Calculated properties

HSE06 gives triclinic In$_2$SiS$_2$Se (space group No. 2) a theoretical band gap of 1.72 eV.
rSCAN gives Ca3Sn2O7 (space group Cmc21) (remark: doubtful: it includes the strain energy of another functional's geometry) a formation energy of -2.65 eV per atom.
BLYP predicts that $\mathrm{Sn_{As}}$ in lautite (CuAsS) (sublattice concentration 1/16) has a density of states within about 0.4 eV of the Fermi level of 0.145 states/eV per atom.
PBEsol predicts that the (110) surface of cubic HfFeRhAl (space group No. 216) (t$_{film}$ = 8.6 Å) has a surface energy of 2.41 J/m².
r2SCAN gives the (010) surface of orthorhombic Sc$_3$CoCu$_2$ (space group No. 65) (t$_{film}$ = 20.2 Å) a magnetic moment of 0.02 μB per atom.
PBEsol predicts that a (10-10)-oriented film of FeB$_2$ (roughly 10 angstroms thick) has a magnetic moment of 0.07 μB per atom.
PBEsol predicts that tetragonal LaCuNiGe$_2$ (space group No. 129) has a volume of 17.1 Å³ per atom.
HSE06 gives the (110) surface of cubic KBaSb (space group No. 216) (t$_{film}$ = 8.6 Å) a surface energy of 0.36 J/m².
r2SCAN+SOC predicts that Si substituting for As (site 1 of 2) in Ga4PAs2Sb (space group Pm) (1 in 8) (remark: doubtful: it includes the strain energy of another functional's geometry) has a substitution energy of 1.26 eV.
SevenNet-l3i5 (machine-learned potential) predicts that $\mathrm{In_{Ni}}$ in CuAl2-type Ta$_2$Ni (sublattice concentration 1/8) has a substitution energy of 2.42 eV.
PET-MAD-S 1.6 (machine-learned potential) gives $\mathrm{Hf_{Nb}}$ (site 2 of 2) in orthorhombic NbRh (space group No. 51) (sublattice concentration 1/12) a substitution energy of -0.64 eV.
r2SCAN+SOC predicts that $\mathrm{Pb_{Al}}$ (site 3 of 4) in rhombohedral Al$_4$Hf$_2$ZrC$_6$ (space group No. 160) (sublattice concentration 1/16) (remark: doubtful: it includes the strain energy of another functional's geometry) has a substitution energy of 3.90 eV.
r2SCAN+SOC predicts that the (110) surface of tetragonal Mg$_3$Sc$_4$Hf (space group No. 123) (t$_{film}$ = 9.1 Å) has a work function of 3.38 eV.
rVV10 gives neutral $\mathrm{V_{Cr}}$ in trigonal CrSeBr (space group No. 156) (27-atom cell, μ$_i$ = μ$_i$(pure element)) a formation energy of 2.04 eV.
PET-MAD-S 1.6 (machine-learned potential) predicts that the (11-20) surface of Ge4C (space group R-3m) (3.7 Å film) has a surface energy of 0.64 J/m².
r2SCAN predicts that $\mathrm{Al_{Cd}}$ in tetragonal NaCdSb (space group No. 129) (sublattice concentration 1/8) has a lattice constant a of 4.700 Å, a lattice constant c of 7.538 Å, a mean distance from the doped site to its 12 nearest neighbours of 3.233 Å and a change in volume per atom of 0.577 %.